First-principles data

Within r2SCAN meta-GGA, Zr2GaC MAX phase (anion: C) is found to have a hydrolysis energy (forming CH4) of -2.73 eV per H₂O.

Within r2SCAN meta-GGA, SrZnGe (strontium zinc germanide) in No. 194 is found to have an average volume per atom of 24 Å^3/atom.

Ni3AuSi6 (nickel gold silicide) in No. 166 was studied in r2SCAN meta-GGA, where its magnetic moment per atom equals 0.0 μB/atom.

Within G0W0 from r2SCAN (with r2SCAN's spin-orbit coupling added), BiTaO4 in Pnna is found to have a calculated energy of the minimum direct gap above Eg in G₀W₀ with SO coupling of 0.00 eV.